r2SCAN+rVV10 predicts that WSeS (P-3m1) has a shear modulus of 40 GPa and a Young's modulus of 98 GPa. DFT-r2SCAN gives Ba2WO3F4 (Cc, #9) a shear modulus of 30 GPa and a Young's modulus of 78 GPa. DFT-r2SCAN predicts that Tb4Pt3Zn (Pm, #6) has a shear modulus of 31 GPa and a Young's modulus of 83 GPa. DFT-r2SCAN predicts that CeRh3 (Pm-3m, #221) has a shear modulus of 76 GPa and a Young's modulus of 200 GPa. DFT-r2SCAN predicts that Cu2MgSiSe4 (I-42m, #121) has a shear modulus of 26 GPa and a Young's modulus of 70 GPa. DFT-r2SCAN gives ScTiAs (I4/mmm, #139) a shear modulus of 74 GPa and a Young's modulus of 183 GPa. r2SCAN+rVV10 predicts that HgInAsTe (R3m) has a shear modulus of 19 GPa and a Young's modulus of 50 GPa. DFT-r2SCAN predicts that Sc11Cu4In9 (Cmmm, #65) has a shear modulus of 40 GPa and a Young's modulus of 103 GPa.